{"formula": "regular near-interface Si-Si bond in SiO2/Si(001) after Cl addition (model 2)", "case": "1.9 Å from interface 1 on the Si side", "xc": "HISS", "remark": "one site in one model; the passivant doesn't stay bonded at the defect; the defect moves or rebonds away from this site; includes a wider rearrangement of the stack; the same calculation in HSE06 missed its lab check", "Fermi energy relative to the Si VBM at which charge states +1 and -1 are equally stable [eV]": 0.73}